First-principles data

According to rev-vdW-DF2, TaWSTe3 (P3m1, No. 156) has a lattice constant a of 3.491 Å, a lattice constant c of 13.66 Å, a density of 8.979 g/cm³, a mean distance to the nearest neighbour of 2.672 Å, a shortest distance from S to its first shell of neighbours of 2.471 Å and a longest distance from S to its first shell of neighbours of 2.471 Å.
According to rigid-ion Morse (force field), SnSiO4 (P21/c) (at 4 GPa) has a volume of 9.9 Å³/atom.